Computed values

detailed balance with unit sticking on rev-vdW-DF2 run on Al(Me-amd)Cl2 adsorbed on Al/Cu-terminated η2-CuAl(001) (axes b < c < a), Me-amd: N,N'-dimethylacetamidinate (remark: this method missed its lab check on binding energies) finished: base-10 logarithm of the desorption rate constant in s⁻¹ at 200 °C = -1.1, base-10 logarithm of the desorption rate constant in s⁻¹ at 300 °C = 2.5, base-10 logarithm of the desorption rate constant in s⁻¹ at 400 °C = 5.0